Computed values

| Crystal | Space group | System | Theory | Density of states within about 0.4 eV of the Fermi level [states/eV per atom] |
|---|---|---|---|---|
| TaZn3 | P4/mmm, tetragonal | Al atom occupying a Zn lattice site (next to 4 Ta and 8 Zn), substituted fraction x = 1/24 | r2SCAN+SOC | 0.262 |